| compound | space group | case | method | result |
|---|---|---|---|---|
| orthorhombic PdTi5 | Cmmm | +3% uniaxial strain along [100] | LDA (VWN) | density of states N(E) averaged over approximately EF ± 0.2 eV 1.528 states/eV per atom |
| orthorhombic InPd2Pt2 | Immm | - | r2SCAN+D3(BJ) | density of states N(E) averaged over approximately EF ± 0.2 eV 0.727 states/eV per atom |
| TiAs | P-6m2 | -3% biaxial strain in the (0001) plane, other dimensions held | HSE12s | density of states N(E) averaged over approximately EF ± 0.2 eV 0.204 states/eV per atom; spin polarization around the Fermi energy 14.97 %; largest atomic spin magnetic moment 0.681 μB; strain energy 26.60 meV/atom; mean in-plane stress σ∥ (positive = tensile) -8.848 GPa |
| trigonal PtZrHfSe6 | P3m1 | -0.5% biaxial strain in the (0001) plane | rVV10 | density of states N(E) averaged over approximately EF ± 0.2 eV 0.096 states/eV per atom; strain energy 0.529 meV/atom; mean in-plane stress σ∥ (positive = tensile) -0.697 GPa |